Computed values

At the r²SCAN level, TaW2Ge6 (space group C222) shows an E_f of 0.08 eV/atom.
According to GGA-PBEsol, GdCuO2 (space group R-3m) has a volume per atom of 15.7 Å³/atom.